Simulation summary

According to DFT-r2SCAN, Sn on Hf's site next to interstitial Cu in monoclinic HfO2 (P21/c) (in its lowest form at each charge) (remark: the supercell may bias an open shell's anisotropy; not checked against measurements) has a slope of the formation energy with tensile biaxial strain in the (001) plane (charge +2, Fermi level at the valence band top) of -106 meV/% and a slope of the formation energy with tensile strain under uniaxial stress along [100] (charge +2, Fermi level at the valence band top) of -32 meV/%.